Compound	Space group	System	Theory	Remark	Electron affinity [eV]	experimental value
monoclinic wolframite-type CuWO4(0 0 1) surface	-	10.0 Å thick layer	DFT (PBEsol)	not the ground state	7.08	-
Cd3Hg2S4Se	I-4m2	(100) surface, 8.3 Å film	DFT (r2SCAN)	-	4.55	-
HfMo2O8	-	neutral Mo vacancy defect in a sheet, periodic cell with 33 atoms	SCAN	doubtful	7.15	-
Lu2O3(0001) surface	No. 167	7.4 Å thick layer	DFT (r2SCAN)	-	1.18	Lu2O3 (Ia-3): electron affinity = 2 eV
MgZn2SSe2(1 0 0) surface	No. 119	7.9 Å thick layer	r2SCAN-L	-	3.51	-
PbTe	-	film with its surfaces parallel to the (11-20) planes, approximately 11 Å thick, with Ge on the outermost Pb sites	HISS	-	4.49	-
RbSrSb(1 0 1) surface	No. 129	9.3 Å thick layer	hybrid DFT (HSE06)	-	1.58	-
NaCoF3	Pnma	(100) surface, 11.2 Å film	HSEsol	not the ground state	2.34	-
Ca2AlBiO6	P21/c	(010) surface, 8.4 Å film	DFT (PBEsol)	-	5.35	-
YSeO3F	P21/c	(001) surface, 10.6 Å film	DFT (r2SCAN)	-	3.12	-
Fe2HfF8(1 1 0) surface	No. 121	10.4 Å thick layer	hybrid DFT (HSE06)	-	3.50	-
AgOF(0 1 0) surface	No. 12	9.6 Å thick layer	r2SCAN+D3(BJ)	-	5.42	-
Fr2PdBr6(1 1 1) surface	No. 225	6.2 Å thick layer	r2SCAN+D3(BJ)+SOC	-	4.92	-
Li2Ba2PSb(11-20) surface	No. 187	4.7 Å thick layer	SCAN+rVV10	-	1.84	-
elpasolite Cs2NaFeCl6(1 1 0) surface	-	10.9 Å thick layer	HISS	-	4.59	-
Ga2Al2NP3(11-20) surface	No. 156	9.2 Å thick layer	hybrid DFT (HSE06)	-	3.47	-
Sr2SiO4(0 1 0) surface	No. 70	12.7 Å thick layer	r2SCAN+D3(BJ)-ATM	-	2.04	-
ordered CdS0.8Se0.2(1 0 0) surface	No. 82	18.6 Å thick layer	HISS+SOC	-	4.74	-
YbCeSe3(1 0 0) surface	No. 63	4.0 Å thick layer	BEEF-vdW	4f levels left out	5.57	-
CaHgI2(11-20) surface	No. 166	11.0 Å thick layer	DFT-LDA	-	2.85	-
SrNiF4(0 1 0) surface	No. 36	7.2 Å thick layer	hybrid DFT (HSE06)	not the ground state	2.14	-
K2HgTe2(0 1 0) surface	No. 12	14.1 Å thick layer	HISS	-	2.67	-
Ba3WO6(0 1 0) surface	No. 12	6.1 Å thick layer	DFT (PBEsol)	-	1.73	-
Mg2AgAlS4(1 0 0) surface	No. 121	8.5 Å thick layer	PBEsol+D3(BJ)	-	4.51	-